DFT results

Calculations on the reaction Ti(NH3)CpCl3* → Ti(HCl)(NH2)CpCl2* on N/Ti-terminated TiN(100) with RPBE//rev-vdW-DF2 (remark: probably too high; only an estimate, as no saddle converged) yield a transition-state energy relative to the adsorbed reactant of 2.46 eV.
With r²SCAN+rVV10//rev-vdW-DF2, we obtain for the reaction BHOH* → BH* + OH* on Ru(0001) (remark: the same calculation in rev-vdW-DF2 missed its lab check; a bond is so stretched that an adsorbate may be little more than its pieces) a transition-state energy relative to the adsorbed reactant of 1.70 eV.
With rev-vdW-DF2, we obtain for the reaction Al(C2H5)3* → Al(C2H5)2* + C2H5* on Al-terminated θ-CuAl2(001) precovered with 2.2 dmap per nm² (1.83 nm² cell, dmap: 1-dimethylamino-2-propoxide) (remark: this method missed its lab check on clean surfaces' barriers; the surface itself rearranges; it may split as it lands; the layer rearranges into a higher form than its reference, and a lower one may exist) a transition-state energy relative to the adsorbed reactant of 0.99 eV.
With RPBE//rev-vdW-DF2, we obtain for *SiI₃N(CH₃)₂ → *N(CH₃)₂ + *SiI₃ on the Si-terminated (112) facet of tetragonal-phase WSi₂ (remark: only an estimate, as no saddle converged; further bonds break past the saddle; the reactant is unbound in this method, so this means little) a transition-state energy relative to the adsorbed reactant of 0.26 eV.
Calculations on the reaction Ir(CH2CHCH2)(CO)2* → Ir(CO)2* + CH2CHCH2* on Ir(111) with optB88-vdW//rev-vdW-DF2 (remark: the same calculation in rev-vdW-DF2 missed its lab check) yield a transition-state energy relative to the adsorbed reactant of 0.81 eV.
Calculations on the elementary step *AlH₂(N(CH₃)₂) → *AlH₂ + *N(CH₃)₂ on the Al termination of Al₃Ti(110) with rev-vdW-DF2 (remark: this method missed its lab check) yield a transition-state energy relative to the adsorbed reactant of 0.87 eV and an Ea,app (from the gas-phase reactant) of -1.39 eV.
With r²SCAN+rVV10//rev-vdW-DF2, we obtain for the reaction AlH(dmap)* → AlH* + dmap* on Cu(111) (dmap: 1-dimethylamino-2-propoxide) (remark: the same calculation in rev-vdW-DF2 missed its lab check; the saddle has no imaginary mode on a rigid slab; DFT didn't follow the whole path) a transition-state energy relative to the adsorbed reactant of 1.68 eV.
Calculations on *SiClI₃ → *SiClI₂ + *I on the Ni/Si-terminated NiSi(111) facet with rev-vdW-DF2 (remark: this method missed its lab check; the saddle is mainly another motion than the bond's breaking) yield a transition-state energy relative to the adsorbed reactant of 0.09 eV and an Ea,app (from the gas-phase reactant) of -0.68 eV.